Computed values

Fm-3m Pd(110) on F-43m BAs(110) | r2SCAN+rVV10 with HSE06 band edges (remark: this method failed a lab check: a barrier's change between two metals on one substrate) | n-type Schottky barrier 1.45 eV | p-type Schottky barrier 0.31 eV